Simulation summary

Within HSE06-D3(BJ)//r2SCAN+rVV10, the reaction Si-H* + SiH3(NSi2H6) → Si-SiH3* + disilazane (ligand exchange on a hydrogen-ended surface) on Si(100)-(2×1), with one H on each dimer atom (1.18 nm² cell) (remark: its k-points omit Γ, so the gap may be too wide) is found to have a lowest unoccupied orbital energy of the slab on the vacuum scale after the step, once any gaseous product has left of -3.40 eV.
Within HSE06-D3(BJ)//r2SCAN+rVV10, the etch step (*N)2(*NH)Si(OCH3) + HF(g) → (*N)2(*NH)SiF + CH3OH(g) (HF replacing OCH3) on β-Si3N4(0001) (NH2: 6.0 nm⁻², NH: 6.0 nm⁻²) (A_cell = 1.50 nm²) is found to have a bottom of the slab's unoccupied states relative to vacuum at the end of the step, with any evolved gas removed of -0.74 eV.
The reaction O-GaMe2* + H → O-GaMe(CH2)* + H2 (hydrogen abstraction by a radical; following O-H* + GaMe3 → O-GaMe2* + CH4; the grafted Ga is bonded to one O and one OH of the surface) on α-cristobalite SiO2(101) slab with 4.9 single Si–OH groups per square nanometer of surface (A_cell = 1.63 nm²) was studied in HSE06-D3(BJ)//r2SCAN+rVV10, where its lowest unoccupied orbital energy of the slab on the vacuum scale after the step, once any gaseous product has left equals -2.62 eV.
The reaction GeH3SiH3(g) + H* → SiH3* + GeH4(g) (exchange with a surface group; the two bonds swap partners) at a surface Ge atom next to Ge on H-saturated Si(001)-(2×1) surface (A_cell = 2.36 nm²) was studied in HSE06-D3(BJ)//r2SCAN+rVV10 (remark: its k-points omit Γ, so the gap may be too wide), where its lowest unoccupied orbital energy of the slab on the vacuum scale after the step, once any gaseous product has left equals -3.19 eV.
The etch step (*Ge)(*GeH)2GeH + H2O(g) + NH3(g) → (*Ge)(*GeH)2Ge(OH) + H2(g) + NH3(g) (H2O replacing H, with NH3 as the proton's relay) on H-terminated Ge(110) (one H per surface Ge atom) (A_cell = 1.36 nm²) was studied in r2SCAN+rVV10 (remark: its k-points omit Γ, so the gap may be too wide), where its bottom of the slab's unoccupied states relative to vacuum at the end of the step, with any evolved gas removed equals -3.01 eV.
The reaction NH2(g) + H* → NH3(g) (abstraction by a radical) at a surface Si atom on 4H-SiC(0001) with an adlayer of H (A_cell = 0.98 nm²) was studied in r2SCAN+rVV10 (remark: its k-points omit Γ, so the gap may be too wide), where its lowest unoccupied orbital energy of the slab on the vacuum scale after the step, once any gaseous product has left equals -3.58 eV.